HSE06 on r2SCAN geometries run on amorphous GaZnO_x (Ga/Zn = 5/1), O atom (bonded to 2 Ga and 1 Zn at 1.82 to 2.00 Å), defect-free, quenched sample 6 (remark: such values missed their lab check; a learned potential made the glass) finished: electric quadrupole coupling constant C_Q of the O-17 nucleus = 5.99 MHz
HSE06 on r2SCAN geometries run on amorphous InGaO_x (In/Ga = 1/5), O atom (bonded to 4 Ga; 3.86 Å from the defect) at interstitial H (charge -1; as H on metal; nearest metals Ga at 1.5 Å, Ga at 2.7 Å, Ga at 2.8 Å, Ga at 2.9 Å and Ga at 3.1 Å) (remark: such values missed their lab check; a learned potential made the glass; usually not the lowest form at this charge) finished: electric quadrupole coupling constant C_Q of the O-17 nucleus = 2.58 MHz
LAK on r2SCAN geometries run on amorphous In-Ga-Zn oxide (In:Ga:Zn = 1:4:1), O atom (bonded to 1 In, 1 Ga and 1 Zn; 3.74 Å from the defect) at an O vacancy (charge 0; the missing O was bonded to 1 In and 2 Ga; nearest metals Ga at 1.3 Å, In at 1.9 Å, Ga at 2.0 Å, Zn at 3.3 Å and Ga at 3.4 Å) (remark: such values missed their lab check; a learned potential made the glass) finished: electric quadrupole coupling constant C_Q of the O-17 nucleus = 5.17 MHz
HSE06 on r2SCAN geometries run on amorphous InGaZnO4 (cooled at 3 K/ps), O atom (bonded to 2 Ga and 1 Zn; 3.37 Å from the defect) at interstitial H (charge -1; as a hydroxyl; nearest metals Ga at 2.3 Å, Zn at 2.4 Å, Zn at 2.5 Å, Zn at 2.6 Å and In at 2.6 Å) (remark: such values missed their lab check; a learned potential made the glass; it may ionize in a larger cell; metals trap two of the electrons, and in HSE06 such forms are almost never as stable as charge +1) finished: electric quadrupole coupling constant C_Q of the O-17 nucleus = 4.86 MHz